{"compound": "adsorbed GeH₄ on hydroxylated anatase-TiO₂(001), 4.7 terminal OH/nm²", "system": "coverage 0.78 per nm², intact", "method": "r2SCAN+rVV10", "remark": "the real surface's reconstruction is left out", "minimum non-bonding separation of adsorbate H from surface Ti [Å]": 3.21, "maximum change in Ge–H bond length upon adsorption [Å]": 0.008}